| Crystal | Space group | Case | Method | Remark | Result |
|---|---|---|---|---|---|
| MgHg4SSe4 | R3m | - | DFT-PBEsol | - | computed band gap 0.0 eV |
| InTaO4 | C2/m | uniaxial strain ∥ [010]: +1.5% | DFT-PBEsol | - | lowest optical phonon at the zone centre (negative if imaginary) 58.75 cm⁻¹; mean electronic relative permittivity 4.281; long-wavelength refractive index (mean over directions) 2.069 |
| ScNbMoGa | P4mm | - | HISS | - | lowest optical phonon at the zone centre (negative if imaginary) 108.0 cm⁻¹ |
| Ga5N2AsSb2 | Cm | - | SCAN+rVV10 | doubtful: it includes the strain energy of another functional's geometry | formation energy -0.1 eV/atom |